Computed values

## rhombohedral AuScSTe in R3m, #160, cell parameters taken from AuAlSTe
optB86b-vdW results
calculated band gap: 0.00 eV

## Ga8PAs6Sb in Pmm2
HSE06@PBE results
calculated band gap: 1.10 eV

## monoclinic BaCaTi2O6 in Cm, #8
WC results
calculated band gap: 2.09 eV

## orthorhombic ordered PbS0.25Se0.75 in Pmmm, #47
HSE06 results
calculated band gap: 0.80 eV